First-principles data

When the reaction O-AlMe2* + AcOH → O-AlMe(OAc)* + CH4 (co-reactant's ligand exchange; following O-H* + AlMe3 → O-AlMe2* + CH4; the grafted Al is bonded to one O and one OH of the surface) on α-cristobalite SiO2(101) slab with 4.9 single Si–OH groups per square nanometer of surface (1.63 nm² supercell) is calculated with RPBE//r2SCAN+rVV10 (remark: not checked against measurements; includes a rearrangement of the surface), the pre-reaction adsorption energy (negative = energetically favorable) is -0.41 eV.